DFT results

crystal & system & method & remark & log10 of an upper bound on the high-pressure rate constant in s⁻¹ at 200 °C & log10 of an upper bound on the high-pressure rate constant in s⁻¹ at 300 °C & log10 of an upper bound on the high-pressure rate constant in s⁻¹ at 400 °C \\
\hline
gas-phase reaction GaCl3(PMe3) → GaCl3 + PMe3 & - & a collision-limit estimate on r2SCAN-D4//PBE0-D3(BJ) & not checked against measurements & 1.1 & 4.1 & 6.2 \\
gas-phase reaction Si(NH2)(NMe2)3 → Si(NH2)(NMe2)2 + NMe2 & - & a collision-limit estimate on PBE0-D3(BJ) & not checked against measurements & -22.0 & -14.5 & -9.2 \\
gas-phase reaction B(iPr)Cl2 → BCl2 + iPr & - & a collision-limit estimate on ωB97M(2)//PBE0-D3(BJ) & not checked against measurements & -27.0 & -18.9 & -13.2 \\
gas-phase reaction [NiBr2]2 → 2 NiBr2 & - & a collision-limit estimate on ωB97M-V//PBE0-D3(BJ) & not checked against measurements; spin-contaminated; a ground state's spin is unsure & 3.0 & 5.4 & 7.2 \\
the gas-phase reaction SnCl3(OiPr) → SnCl2(OiPr) + Cl & - & a collision-limit estimate on ωB97M-V//PBE0-D3(BJ) & not checked against measurements & -21.8 & -15.0 & -10.2 \\
gas-phase reaction ReCp(CO)3 → ReCp(CO)2 + CO & - & a collision-limit estimate on ωB97M(2)//PBE0-D3(BJ) & not checked against measurements & -14.2 & -8.6 & -4.7 \\
gas-phase reaction [Y(OEt)3]2 → 2 Y(OEt)3 & - & a collision-limit estimate on r2SCAN-D4//PBE0-D3(BJ) & not checked against measurements & -6.2 & -1.0 & 2.6 \\
gas-phase reaction Zr(NMe2)3(dmp) → Zr(NMe2)3 + dmp & dmp: 3-dimethylaminopropyl & a collision-limit estimate on ωB97M(2)//PBE0-D3(BJ) & not checked against measurements & -16.5 & -9.8 & -5.2 \\
gas-phase reaction PMe2(NEtMe) → PMe2 + NEtMe & - & a collision-limit estimate on r2SCAN-D4//PBE0-D3(BJ) & not checked against measurements & -8.2 & -3.3 & 0.1 \\
gas-phase reaction ScCl2(NHMe) → ScCl2 + NHMe & - & a collision-limit estimate on ωB97M-V//PBE0-D3(BJ) & not checked against measurements & -24.2 & -16.7 & -11.5 \\
gas-phase reaction Co(acac)(CO)2 → Co(CO)2 + acac & acac: acetylacetonato & a collision-limit estimate on r2SCAN-D4//PBE0-D3(BJ) & not checked against measurements; a ground state's spin is unsure & -21.3 & -14.3 & -9.3 \\
the gas-phase reaction HfCl3(NHEt) → HfCl3 + NHEt & - & a collision-limit estimate on ωB97M-V//PBE0-D3(BJ) & not checked against measurements & -27.9 & -19.7 & -14.0 \\
the gas-phase reaction SnH2(NHMe2) → SnH2 + HNMe2 & - & a collision-limit estimate on CCSD(T)//PBE0-D3(BJ) & not checked against measurements & 6.1 & 8.0 & 9.4 \\
gas-phase reaction [GaH2(OH)]2 → 2 GaH2(OH) & - & a collision-limit estimate on ωB97M-V//PBE0-D3(BJ) & not checked against measurements & -0.6 & 2.8 & 5.1 \\
gas-phase reaction Ti(C5Me5)(NH2)3 → Ti(C5Me5)(NH2)2 + NH2 & - & a collision-limit estimate on r2SCAN-D4//PBE0-D3(BJ) & not checked against measurements & -17.4 & -11.1 & -6.7 \\
the gas-phase reaction [BaMe2]2 → 2 BaMe2 & - & a collision-limit estimate on CCSD(T)//PBE0-D3(BJ) & not checked against measurements & -2.4 & 1.4 & 4.1 \\
gas-phase reaction Mg(OEt)2 → Mg(OEt) + OEt & - & a collision-limit estimate on ωB97M-V//PBE0-D3(BJ) & not checked against measurements & -24.3 & -16.7 & -11.4 \\
gas-phase reaction Ir(Me-amd)(chd) → Ir(chd) + Me-amd & Me-amd: N,N'-dimethylacetamidinato, chd: 1,3-cyclohexadiene & a collision-limit estimate on ωB97M-V//PBE0-D3(BJ) & not checked against measurements & -32.3 & -23.0 & -16.5 \\
gas-phase reaction TiCl3(OiPr) → TiCl3 + OiPr & - & a collision-limit estimate on r2SCAN-D4//PBE0-D3(BJ) & not checked against measurements & -26.7 & -18.7 & -13.0 \\
gas-phase reaction [Cd(OiPr)2]2 → 2 Cd(OiPr)2 & - & a collision-limit estimate on ωB97M-V//PBE0-D3(BJ) & not checked against measurements & 1.4 & 4.6 & 6.9 \\
the gas-phase reaction InCl2(NH2) → InCl2 + NH2 & - & a collision-limit estimate on CCSD(T)//PBE0-D3(BJ) & not checked against measurements & -13.9 & -8.4 & -4.5 \\
gas-phase reaction GeH3F → GeH3 + F & - & a collision-limit estimate on CCSD(T)//PBE0-D3(BJ) & not checked against measurements & -40.3 & -30.3 & -23.2 \\
gas-phase reaction AlEt3(NMe3) → AlEt3 + NMe3 & - & a collision-limit estimate on ωB97M-V//PBE0-D3(BJ) & not checked against measurements & 6.6 & 8.8 & 10.2 \\
gas-phase reaction CF3 → CF2 + F & - & a collision-limit estimate on r2SCAN-D4//PBE0-D3(BJ) & not checked against measurements & -25.7 & -18.2 & -13.0 \\